Simulation summary

unsupported (01-12) slab of corundum-type α-Al₂O₃ (space group R-3c) containing 14 cation layers, indexed on a 4.8 × 4.8 × 13.0 Å cell, bare by one-shot HSE06 on r²SCAN+rVV10 orbitals and geometries (remark: not checked against measurements; the k-mesh can miss a band edge) => VBM depth below the mean vacuum level of the two faces 7.47 eV, χ (mean of both faces) 1.60 eV, theoretical band gap (counting any surface states) 5.87 eV
a free-standing (101) film of 10 cation layers cut from tetragonal (P42/nmc) Hf0.5Zr0.5O2, indexed on a 3.6 × 3.6 × 5.2 Å cell, Hf and Zr in alternate planes, bare by one-shot HSE06 on r²SCAN+rVV10 orbitals and geometries (remark: not checked against measurements; the k-mesh can miss a band edge) => VBM depth below the mean vacuum level of the two faces 7.88 eV, χ (mean of both faces) 2.26 eV, theoretical band gap (counting any surface states) 5.62 eV
unsupported (100) nanosheet comprising 6 cationic layers of antipolar Pbca-HfO₂, indexed on a 10.0 × 5.2 × 5.0 Å cell, bare by one-shot HSE06 on r²SCAN+rVV10 orbitals and geometries (remark: not checked against measurements; the k-mesh can miss a band edge) => VBM depth below the mean vacuum level of the two faces 8.19 eV, χ (mean of both faces) 2.69 eV, theoretical band gap (counting any surface states) 5.50 eV
unsupported (010) nanosheet comprising 6 cationic layers of antipolar Pbca-ZrO₂, indexed on a 10.1 × 5.3 × 5.1 Å cell, with 2 H2O taken up on each face per 51 Å² cell by one-shot HSE06 on r²SCAN+rVV10 orbitals and geometries (remark: this method missed its lab check; sensitive to the arrangement of H; the k-mesh can miss a band edge) => mean bulk-based ionization potential (IP) of the top and bottom surfaces 7.97 eV
vacuum-separated HfO₂ (101) slab containing 6 cation planes and constructed from the tetragonal structure (space group P42/nmc), indexed on a 3.6 × 3.6 × 5.2 Å cell, bare, doped with 1 La for Hf and 1 F for O per 45 Å² cell, dopants in the middle layers by one-shot HSE06 on r²SCAN+rVV10 orbitals and geometries (remark: not checked against measurements; the doped film is only metastable; the k-mesh can miss a band edge) => ionization energy (IE) on the side with the higher vacuum energy 8.06 eV, ionisation potential referenced to the lower of the two faces' vacuum levels 7.77 eV, χ (face with higher E_vac) 2.33 eV, E_vac − E_CBM on the side where the vacuum level is lower 2.04 eV, theoretical band gap (counting any surface states) 5.74 eV
isolated TiO₂(110) slab of 10 cation layers cleaved from bulk anatase (I41/amd), bare by one-shot HSE06 on r²SCAN+rVV10 orbitals and geometries (remark: this method missed its lab check; the k-mesh can miss a band edge) => mean bulk-based ionization potential (IP) of the top and bottom surfaces 7.96 eV
a free-standing (11-20) film of 5 cation layers cut from hexagonal (P-3m1) La2O3, indexed on a 3.9 × 3.9 × 6.1 Å cell, bare by r²SCAN+rVV10 (remark: the same calculation in HSE06 missed its lab check; the k-mesh can miss a band edge) => mean bulk-based ionization potential (IP) of the top and bottom surfaces 4.39 eV
free-standing (100) film of 3 cation layers cut from body-centred tetragonal (P42/mnm) GaN, indexed on a 5.5 × 5.5 × 3.2 Å cell, bare by HSE06 on r²SCAN+rVV10 geometries (remark: not checked against measurements; the k-mesh can miss a band edge) => VBM depth below the mean vacuum level of the two faces 6.23 eV, χ (mean of both faces) 3.04 eV, theoretical band gap (counting any surface states) 3.18 eV